{"compound": "MoSi2", "space_group": "Pnma", "method": "r²SCAN", "4d-projected local density of states at the Fermi level per eV per molybdenum atom": 0.18, "3p-projected local density of states at the Fermi level per eV per silicon atom": 0.019}
{"compound": "Sc2Ni3Ga5", "space_group": "Cmc2_1", "method": "r²SCAN", "formation enthalpy [eV per atom]": -0.58}
{"compound": "Ba12IrAu6", "space_group": "R-3", "method": "r²SCAN", "calculated band gap in the presence of spin-orbit coupling [eV]": 0.00}
{"compound": "Cs2MgU2Te6", "space_group": "C2/m", "method": "HSE06", "calculated bandgap energy [eV]": 1.88}
{"compound": "Ti3NbSb", "space_group": "P-1", "method": "r²SCAN", "density of states at the Fermi level with spin-orbit coupling [per eV per atom]": 0.70}
{"compound": "La3Pd2Cu4", "space_group": "C2/m", "method": "r²SCAN", "electronic DOS at the Fermi energy [per eV per atom]": 0.67}
{"compound": "Sr5Pt2Sn", "space_group": "I4/mcm", "method": "r²SCAN", "4d-projected local density of states at the Fermi level per eV per strontium atom": 0.47, "5d-projected local density of states at the Fermi level per eV per platinum atom": 0.12, "5s-projected local density of states at the Fermi level per eV per tin atom": 0.027, "5p-projected local density of states at the Fermi level per eV per tin atom": 0.49}
{"compound": "Y2Pt6B", "space_group": "P-3m1", "method": "r²SCAN", "ρλ along the worst axis [×10⁻¹⁶ Ω m²]": 52.7}
{"compound": "Y2Ru", "space_group": "I4/mcm", "method": "r²SCAN", "CIELAB lightness": 78, "colour parameter a*": -5, "colour coordinate b*": -1, "C*": 5}
{"compound": "Ag3AlSn", "space_group": "P2_1/m", "method": "r²SCAN", "Drude plasma energy ħΩ_p [eV]": 6.40, "RMS Fermi velocity [×10⁵ m/s]": 9.68, "product of electrical resistivity ρ and carrier mean free path λ [×10⁻¹⁶ Ω m²]": 12.2, "plasma frequency along the direction where it is lowest [eV]": 4.92, "maximum plasma frequency [eV]": 7.11, "product of bulk resistivity and mean free path (ρ0λ) along the optimal axis [×10⁻¹⁶ Ω m²]": 9.98}
{"compound": "C14H12Ag2N2O4", "space_group": "C2/c", "method": "HSE06", "calculated smallest direct band-gap energy Eg,dir [eV]": 3.27, "calculated band gap in the presence of spin-orbit coupling [eV]": 3.24}
{"compound": "BaCo8P4", "space_group": "I4/m", "method": "r²SCAN", "mean Bader charge on barium atoms [e]": 1.30, "mean Bader charge on cobalt atoms [e]": 0.14, "mean Bader charge on phosphorus atoms [e]": -0.61}
{"compound": "LuGa2", "space_group": "Imma", "method": "r²SCAN", "bulk modulus [GPa]": 86}
{"compound": "Pa6BCl15", "space_group": "Im-3m", "method": "r2SCAN+rVV10", "chlorine 3p band centre (filled states only, valence band top at zero) [eV]": -4.85}
{"compound": "RbTlPuF6", "space_group": "P-31c", "method": "r²SCAN", "distance to the convex hull [meV/atom]": 73, "crystal binding energy relative to isolated atoms [eV per atom]": 4.50, "ρ [g/cm^3]": 5.76, "formation enthalpy with spin-orbit coupling [eV per atom]": -3.230}
{"compound": "CaLaAgSi3", "space_group": "Fmmm", "method": "r²SCAN", "average Bader volume of Ca [Å^3]": 14.4, "average Bader volume of La [Å^3]": 23.0, "average Bader volume of Ag [Å^3]": 24.1, "average Bader volume of Si [Å^3]": 23.8}
{"compound": "Sc4Pd2CuAl", "space_group": "R-3m", "method": "r²SCAN", "volume [A^3/atom]": 18.1}
{"compound": "Rb2K2ZnSb2", "space_group": "R-3m", "method": "r2SCAN+rVV10", "mh* (ab plane) [m₀]": 2.3, "effective hole mass along the crystallographic c axis [m₀]": 4.7}
{"compound": "Ti6ZnSn", "space_group": "P-6m2", "method": "r²SCAN", "3d orbital population per Ti atom (occupied states)": 3.0, "EF-referenced center of mass of the occupied Ti 3d partial DOS [eV]": -1.19, "3d orbital population per Zn atom (occupied states)": 9.9, "EF-referenced center of mass of the occupied Zn 3d partial DOS [eV]": -6.88, "5s orbital population per Sn atom (occupied states)": 1.3, "EF-referenced center of mass of the occupied Sn 5s partial DOS [eV]": -8.41}
{"compound": "Ca2Ag3AuAl4", "space_group": "P-4m2", "method": "r²SCAN", "bulk modulus [GPa]": 73}
{"compound": "Sc3Zr2In4", "space_group": "C2/m", "method": "r²SCAN", "3d-projected local density of states at the Fermi level per eV per scandium atom": 0.70, "4d-projected local density of states at the Fermi level per eV per zirconium atom": 0.88, "5s-projected local density of states at the Fermi level per eV per indium atom": 0.013, "5p-projected local density of states at the Fermi level per eV per indium atom": 0.19}
{"compound": "Ti5Pd6Sn", "space_group": "Immm", "method": "r²SCAN", "calculated band gap in the presence of spin-orbit coupling [eV]": 0.00}
{"compound": "ordered Ti2Sn0.5Ge0.5N", "space_group": "P-6m2", "method": "r²SCAN", "optical dielectric constant (real part, 633 nm)": 1.6, "ε2 at 633 nm": 19}
{"compound": "LaBi2O4Te", "space_group": "P4/mmm", "method": "r²SCAN", "electric field gradient Vzz at La [×10²¹ V/m²]": -13.5, "La quadrupolar asymmetry parameter ηQ": 0.00, "La NQCC (absolute value) [MHz]": 67.2, "highest-frequency La NQR line [MHz]": 14.4, "electric field gradient Vzz at Bi [×10²¹ V/m²]": -20.9, "Bi quadrupolar asymmetry parameter ηQ": 0.00}